Calculated properties

VASP (PBEsol with hybrid band edges) predicts that GaAs (dopant: Zn, doping density: 10^18.82/cm³, growth: 800 °C at anion share 0.05) has a log10 of the p-type carrier density in 1/cm³ of 18.82, a log10(compensating charge concentration [cm^-3]) of 15.12, a log₁₀(solubility/cm⁻³) of 19.26 and a dopant supersaturation of -0.188 eV.